Computed values

crystal & system & theory & remark & result \\
\hline
bcc Mo Σ13(510)[001] symmetric tilt GB with N solute & interstitial impurity, 1.32 impurity atoms per nm² & r2SCAN + Landauer transport & this method missed its lab check on pure metals' clean boundaries; may not be converged & increase in resistance-area product over the clean boundary 0.066 fΩ m²; resistance-area product 0.654 fΩ m²; average probability of electron reflection 44.7 %; area-normalized Landauer conductance 0.6827 ×10¹⁵ S/m² \\
O segregated to the Σ11 (332)[1$\bar{1}$0] symmetric tilt GB in face-centred cubic Cu & interstitial impurity, 3.34 impurity atoms per nm² & LAK + Landauer transport & the same calculation in r2SCAN missed its lab check on pure metals' clean boundaries; may not be converged & increase in resistance-area product over the clean boundary 0.293 fΩ m²; resistance-area product 0.480 fΩ m²; average probability of electron reflection 35.0 %; area-normalized Landauer conductance 0.7291 ×10¹⁵ S/m² \\
P at the Σ5 (001) twist grain boundary in fcc Rh & interstitial, 2.77 solute atoms per nm² & PBEsol + Landauer transport & the same calculation in r2SCAN missed its lab check on pure metals' clean boundaries; the solute changed the boundary's structure; the functionals differ widely on the added resistance; may not be converged & increase in resistance-area product over the clean boundary 0.032 fΩ m²; resistance-area product 0.454 fΩ m²; average probability of electron reflection 51.7 %; area-normalized Landauer conductance 1.140 ×10¹⁵ S/m² \\
F at the asymmetric 70° grain boundary (10 -6 -4 1)/(8 -6 -2 -9) in hcp Ru & lowest arrangement found, 3.97 solute atoms per nm² & r2SCAN + Landauer transport & this method missed its lab check on pure metals' clean boundaries; the solute changed the boundary's structure; a lower structure may exist & increase in resistance-area product over the clean boundary 0.162 fΩ m²; resistance-area product 0.921 fΩ m²; mean electron reflection probability for incidence from the (10 $\bar{6}$ $\bar{4}$ 1) grain 56.6 %; mean electron reflection probability for incidence from the (8 $\bar{6}$ $\bar{2}$ $\bar{9}$) grain 61.8 %; area-normalized Landauer conductance 0.6431 ×10¹⁵ S/m² \\
silver on the Al sublattice at the Σ3 (112)[1$\bar{1}$0] symmetric tilt grain boundary in RuAl with the CsCl structure & segregant areal density 1.15 nm^-2 & PBEsol + Landauer transport & the same calculation in r2SCAN missed its lab check on pure metals' clean boundaries; a lower, rearranged form isn't counted; may not be converged & increase in resistance-area product over the clean boundary 0.079 fΩ m²; resistance-area product 0.701 fΩ m²; average probability of electron reflection 48.9 %; area-normalized Landauer conductance 0.6979 ×10¹⁵ S/m² \\